DFT results

| formula | space group | case | theory | remark | surface energy [J/m²] |
|---|---|---|---|---|---|
| In2S3 | #11 | (100) surface plane, 12.4 Å slab | WC | doubtful: it includes the strain energy of another functional's geometry | 0.39 |
| RhU2C2 | #139 | (001) surface plane, 18.5 Å slab | mBEEF | doubtful: it includes the strain energy of another functional's geometry | 1.84 |